DFT results

(11-20) FeCoNi3 surface (space group R3m), 4.9 Å thick by MEAM (force field) -> surface energy σ 2.1 J/m2
(100) Y5PtSe4 surface (space group I4/mmm), 6.0 Å thick by DFT-HSE06 (remark: doubtful: it includes the strain energy of another functional's geometry) -> surface energy σ 1.0 J/m2
(001) Sc5CN4 surface (space group I4/m), 9.0 Å thick by DFT-r2SCAN -> surface energy σ 1.4 J/m2
YPd2Ga (space group Pnma), (110) surface, 7.6 Å film by DFT-PBEsol -> surface energy σ 1.4 J/m2
(101) HfCuGe2 surface (space group P4/nmm), 3.5 Å thick by DFT-r2SCAN -> surface energy σ 1.5 J/m2
(0001) hexagonal tripotassium bismuthide surface (space group P63/mmc), 5.4 Å thick by DFT-HSE06 -> surface energy σ 0.2 J/m2
(001) Nb3WMo8 surface (space group Immm), 14.2 Å thick by DFT-r2SCAN -> surface energy σ 3.6 J/m2
CsK2At3 (space group P-3m1), (10-10) surface, 18.1 Å film by DFT-r2SCAN -> surface energy σ 0.3 J/m2
(10-10) V2Mo3Cr4 surface (space group P-3m1), 7.3 Å thick by DFT-PBEsol -> surface energy σ 3.5 J/m2
(100) Zr2PtSi2Ge surface (space group Pmn21), 4.0 Å thick by r2SCAN+SOC (remark: doubtful: it includes the strain energy of another functional's geometry) -> surface energy σ 1.5 J/m2
(110) TaNbWMo surface (space group P4mm), 4.5 Å thick by MACE-MPA-0 (machine-learned potential) -> surface energy σ 2.6 J/m2
GdPd2Si (space group Pnma), (100) surface, 11.0 Å film by DFT-r2SCAN -> surface energy σ 1.7 J/m2